Neutral interstitial Nb (Nb$_{\mathrm{i}}$) in Ba$_{2}$BiNbO$_{6}$ in R3 (30-site supercell) was studied in LDA (remark: doubtful), where its total magnetization of the cell equals 0.111 μ_B and its maximum site-projected spin moment equals 0.055 μ_B.